Calculated properties

cubic gallium(III) arsenide, complex of substitutional Cu on the Ga site and substitutional B on the Ga site, charge -2, Cs symmetry by HSE06 at r2SCAN's lattice -> average B–As bond length (4 bonds of the defect B, 64-site supercell, single k-point) 2.167 Å